DFT results

r2SCAN+D3(BJ)+SOC run on SrYIr4 (space group No. 216), neutral Ir_Y, 24-atom cell, μi = μi(pure element) finished: formation energy = 4.9 eV
DFT (PBEsol) run on Nb6CrGa2 (space group No. 157), Ge_Ga, 1 out of 6 finished: substitution energy = -0.7 eV
DFT (PBEsol) run on NbAu2 (space group P6/mmm), Ti substituting for Au, 1 in 18 (remark: doubtful) finished: substitution energy = 0.6 eV
r2SCAN meta-GGA run on B2 FeSi, Ag_Fe, 3.7% Ag substitution (remark: doubtful) finished: density of states within about 0.4 eV of the Fermi level = 0.456 states/eV per atom
PET-OMat-S (machine-learned potential) run on Pd3Ni (space group No. 123), neutral Vac_Pd (next to 12 Pd), 32-atom supercell, Pd-rich conditions finished: formation energy = 1.3 eV
r2SCAN+rVV10 run on Nb3Ge2 (space group No. 127), neutral Vac_Nb (4-fold site), 30-atom host supercell finished: density of states within about 0.4 eV of the Fermi level = 0.463 states/eV per atom
DFT (PBEsol) run on delafossite AgAlO2 (space group No. 166), Cr_Al, 1 out of 16 finished: substitution energy = 2.7 eV
rVV10 run on NbNiTe5 (space group No. 63), two-dimensional crystal, 2-layer finished: work function = 4.9 eV
r2SCAN+rVV10 run on LaMnAl11 (space group No. 2) finished: density of states within about 0.4 eV of the Fermi level = 0.443 states/eV per atom
vdW-DF-C09 run on ZrTi2Al5 (space group No. 139), Ge_Al (next to 8 Al and 4 Zr), 1 out of 25 (remark: doubtful: it includes the strain energy of another functional's geometry) finished: substitution energy = 0.0 eV
HSE06 hybrid DFT run on W2Rh3Zn (space group P4/mmm), (110) surface, 5.9 Å film finished: work function = 4.7 eV
r2SCAN meta-GGA run on Pb3TeO4I2 (space group Amm2), (010) surface, 11.4 Å film finished: electron affinity = 4.2 eV
r2SCAN+rVV10 run on Cr2MnZnF8 (space group No. 12) (remark: not the ground state) finished: mean electron effective mass = 0.70 m_e
r2SCAN meta-GGA run on TaTiNi10 (space group No. 12) finished: transverse speed of sound in a polycrystal = 3.063 km/s, elastic Debye temperature = 455.1 K
rVV10 run on VTe2H (space group No. 160) finished: elastic constant C13 = 15.47 GPa, elastic constant C33 = 45.07 GPa, elastic constant C44 = 10.46 GPa, Poisson's ratio (Hill average) = 0.287
r2SCAN meta-GGA run on MoCo3Al2(101) surface (space group No. 123), 7.9 Å thick film finished: calculated band gap = 0.0 eV
DFT (PBEsol) run on Zr4NiBi2 (space group I4/mcm), (101) surface, 11.5 Å film finished: surface energy = 1.5 J/m2
DFT (PBEsol) run on Hf2ZrS4Se2, sheet finished: ionization energy = 5.9 eV
WC run on monteponite (CdO), C_O, 1 out of 16 (remark: doubtful: the average over energy may be far from the value at the Fermi level itself, and can even change the other way) finished: density of states within about 0.4 eV of the Fermi level = 0.257 states/eV per atom
HSE06 hybrid DFT run on KRhTe2 (space group R-3m), Pt substituting for Rh, 1 in 7 finished: calculated widest gap near the Fermi level = 0.881 eV, calculated gap between filled and empty levels = 0.000 eV
MACE-MPA-0 (machine-learned potential) run on Zr2Mn3Ge4 (space group No. 69) finished: volume = 16 Å³/atom
r2SCAN meta-GGA run on BaN6(010) surface (space group No. 11), 10.8 Å thick film finished: ionization energy = 5.4 eV
OFR2 run on Zr4MoIn3 (space group P4/mmm), neutral Zr vacancy (12-fold site), 32-atom cell finished: density of states within about 0.4 eV of the Fermi level = 0.600 states/eV per atom
MACE-MPA-0+D3(BJ) (machine-learned potential) run on BaSrSi (space group No. 216) finished: shear modulus (Hill average) = 16.71 GPa, Young's modulus (Hill average) = 42.47 GPa, elastic constant C11 = 64.43 GPa, elastic constant C12 = 14.05 GPa, elastic constant C44 = 12.63 GPa, Poisson's ratio (Hill average) = 0.271